r²SCAN with semicore states gives an O atom (bonded to 3 Ga at 1.88 to 1.94 Å) (the higher in coupling of 2 such) in am-Ga2O3 (melt-quench model no. 7, without defects) (remark: such values missed their lab check; a learned potential made the glass) an electric quadrupole coupling constant C_Q of the O-17 nucleus of 6.84 MHz. DFT (r2SCAN) predicts that an O atom (bonded to 2 In and 2 Zn; 3.19 Å from the defect) at an O vacancy with one H 3.5 Å away (charge -1; as H on metal; the missing O was bonded to 1 In and 3 Zn; the metals nearest to the vacant site are Zn at 1.5 Å, Zn at 2.0 Å, Zn at 2.1 Å, In at 2.1 Å and In at 3.5 Å) in amorphous In-Zn oxide (In:Zn = 1:3) (remark: such values missed their lab check; a learned potential made the glass; it may ionize in a larger cell; metals trap two of the electrons, and in HSE06 such forms are almost never as stable as charge +1) has an electric quadrupole coupling constant C_Q of the O-17 nucleus of 2.91 MHz and an asymmetry parameter η of the electric field gradient tensor of 0.81. LAK on r²SCAN geometries gives an O atom (bonded to 2 In and 2 Zn; 3.92 Å from the defect) at interstitial H (charge +1; as a hydroxyl; nearest metals Zn at 2.5 Å, In at 2.6 Å, In at 2.7 Å, Zn at 2.9 Å and In at 3.1 Å) in amorphous 2:1:2 indium-gallium-zinc oxide (remark: such values missed their lab check; a learned potential made the glass) an electric quadrupole coupling constant C_Q of the O-17 nucleus of 2.92 MHz. r²SCAN with semicore states predicts that an O atom (bonded to 3 In and 1 Zn at 2.10 to 2.12 Å) in amorphous In-Zn mixed oxide with a molar In-to-Zn ratio of 5:1 (melt-quench model no. 4, without defects) (remark: such values missed their lab check; a learned potential made the glass) has an electric quadrupole coupling constant C_Q of the O-17 nucleus of 2.98 MHz. DFT (r2SCAN) predicts that an O atom (bonded to 4 Zn; 2.94 Å from the defect) at an O vacancy (charge +2; the missing O was bonded to 1 Ga and 3 Zn; nearest metals Zn at 2.1 Å, Zn at 2.3 Å, Ga at 2.9 Å, Zn at 2.9 Å and Zn at 3.4 Å) in amorphous In-Ga-Zn oxide (In:Ga:Zn = 1:1:2) (remark: such values missed their lab check; a learned potential made the glass) has an electric quadrupole coupling constant C_Q of the O-17 nucleus of -1.24 MHz and an asymmetry parameter η of the electric field gradient tensor of 0.81. DFT (r2SCAN) predicts that an O atom (bonded to 1 In and 3 Ga; 2.75 Å from the defect) at an O vacancy holding two H (charge +2; as one H on metal and a hydroxyl; the missing O was bonded to 2 In and 1 Ga; nearest metals Ga at 1.9 Å, In at 2.7 Å, Ga at 3.0 Å, Ga at 3.2 Å and In at 3.4 Å) in amorphous In-Ga mixed oxide with a molar In-to-Ga ratio of 1:2 (remark: such values missed their lab check; a learned potential made the glass) has an electric quadrupole coupling constant C_Q of the O-17 nucleus of 2.14 MHz and an asymmetry parameter η of the electric field gradient tensor of 0.69. DFT (r2SCAN) gives an O atom (bonded to 4 Zn; 3.31 Å from the defect) at an O vacancy (charge 0; the missing O was bonded to 1 In and 3 Zn; nearest metals In at 2.1 Å, Zn at 2.2 Å, Zn at 2.5 Å, Zn at 2.7 Å and Zn at 3.1 Å) in amorphous In-Zn mixed oxide with a molar In-to-Zn ratio of 1:5 (remark: such values missed their lab check; a learned potential made the glass; it may ionize in a larger cell; the sign means little, as η is near 1) an electric quadrupole coupling constant C_Q of the O-17 nucleus of -2.59 MHz and an asymmetry parameter η of the electric field gradient tensor of 0.95. DFT (r2SCAN) gives an O atom (bonded to 2 In and 1 Ga; 3.14 Å from the defect) at an O vacancy with one H 3.7 Å away (charge -1; as H on metal; the missing O was bonded to 1 In, 1 Ga and 2 Zn; the metals nearest to the vacant site are Zn at 1.6 Å, In at 2.0 Å, In at 2.2 Å, Zn at 2.3 Å and Ga at 3.0 Å) in amorphous 4:2:3 indium-gallium-zinc oxide (remark: such values missed their lab check; a learned potential made the glass; it may ionize in a larger cell; metals trap two of the electrons, and in HSE06 such forms are almost never as stable as charge +1) an electric quadrupole coupling constant C_Q of the O-17 nucleus of 5.82 MHz and an asymmetry parameter η of the electric field gradient tensor of 0.37.